First-principles data

We ran r2SCAN on Be substituting for Co in Co2ZrSi2 (I4/mmm) (1 in 10) and found that its substitutional energy is 0.88 eV. We ran r²SCAN+rVV10 on Ta4Pt (I4/m) and found that its electronic DOS in a window of about ±0.4 eV centered on the Fermi energy is 0.700 states/eV per atom. We ran HSE06 on the (112̄0) surface of Pb₃CdSnS₅ (R3m, No. 160) (6.1 Å film) and found that its ionization energy is 4.64 eV. We ran HSE12s on the (10-10) surface of Ca3Pd2In3Ge (P-62m) (19.7 Å film) and found that its calculated VBM–CBM gap is 0.00 eV. We ran r2SCAN on a neutral Rh vacancy (site 2 of 5) in CrFeRh14 (P4/mmm) (32-atom cell) and found that its average outward breathing displacement of the defect's nearest neighbours is -0.021 Å and its maximum host-atom displacement is 0.023 Å. We ran PBEsol on V_Se (q = 0) (next to 3 Ca, 1 Mn and 2 Sn) in Ca₂MnSnSe₄ (P2/m, No. 10) (32-atom cell) (remark: doubtful: the moment doesn't fit the electron count, so bands are partly filled on this k-mesh) and found that its net spin magnetic moment per cell is 19.83 μB and its maximum spin magnetic moment on a single atom is 4.440 μB. We ran r2SCAN on Cu₁₅In₄ (P4/mmm, No. 123) and found that its ΔE_f is 0.08 eV/atom. When Ra_Rb (5-fold site) in RbSO₂H (C2/m, No. 12) (1 in 8) is calculated with HSE06 (remark: doubtful: the result may have an error that comes from the set-up or the analysis), the mean distance between the dopant and its 5 nearest neighbours is 2.944 Å. We ran PBEsol on Ba₄AsBr₅ (Immm, No. 71) (remark: without LO-TO splitting) and found that its highest Γ-point phonon frequency is 137 cm⁻¹. When the (101̄1) surface of Pd₂AuSn₄ (R3̄m, No. 166) (11.2 Å film) is calculated with MS-PBEl, the calculated VBM–CBM gap is 0.00 eV. We ran HSE06 on Br substituting for B in YB6 (Pm-3m) (1 in 24) and found that its substitutional energy is 6.18 eV. When K₂LiScCl₆ (I4/m, No. 87) is calculated with MACE-MPA-0+D3(BJ) (machine-learned potential), the average volume per atom is 24.4 Å3/atom. We ran HSE06 on a neutral Al vacancy (next to 6 Al, 1 Ir and 6 Pd) in IrPd3Al4 (R3) (32-atom cell) and found that its electronic DOS in a window of about ±0.4 eV centered on the Fermi energy is 0.326 states/eV per atom. We ran HSE03 on the (100) surface of NbMoGe₄ (C2/m, No. 12) (12.5 Å film) and found that its calculated VBM–CBM gap is 0.00 eV. We ran HISS on the (010) surface of Sr₅Si₄ (C2/m, No. 12) (7.2 Å film) and found that its electronic DOS in a window of about ±0.2 eV centered on the Fermi energy is 0.433 states/eV per atom. We ran SevenNet-l3i5 (machine-learned potential) on Ir_Pt in Cu3Au-type PtNi₃ (1 in 8) and found that its substitutional energy is 0.48 eV. We ran PBEsol on V_S (q = 0) (site 4 of 7) in Cd₃Zn₄S₇ (Cm, No. 8) (28-atom cell, from the pure elements) (remark: doubtful: it relaxed to a cell whose proportions differ from the given one's by over 8%) and found that its ΔE_f is 2.49 eV. When the (001) surface of LuSn₂ (Cmcm, No. 63) (4.3 Å film) is calculated with BEEF-vdW, the electronic DOS in a window of about ±0.2 eV centered on the Fermi energy is 0.240 states/eV per atom. We ran PBEsol on SrCa₃Hf₄Sb₈ (R3̄m, No. 166) and found that its ΔE_f is -0.74 eV/atom. We ran r²SCAN+rVV10 on a 2D slab of Sn₃Pt₂S₁₀ (C2/m, No. 12) (1 layer) and found that its hole eff. mass (directional harmonic avg.) is 0.575 m_0. We ran HSE06 on the (100) surface of Y₂Cu₂Ga (Immm, No. 71) (8.2 Å film) and found that its calculated VBM–CBM gap is 0.00 eV. We ran r²SCAN+SOC on the (100) surface of BaAg2AlSe4 (I222) (10.4 Å film) (remark: doubtful: it includes the strain energy of another functional's geometry) and found that its specific surface energy is 0.38 J m-2. We ran HISS on the (001) surface of CuSnSbSe₃ (P2₁/m, No. 11) (8.7 Å film) and found that its electron affinity χ is 3.90 eV. When the (112̄0) surface of ScSnO₂ (R3̄m, No. 166) (4.8 Å film) is calculated with HSE06, the electronic DOS in a window of about ±0.2 eV centered on the Fermi energy is 0.105 states/eV per atom.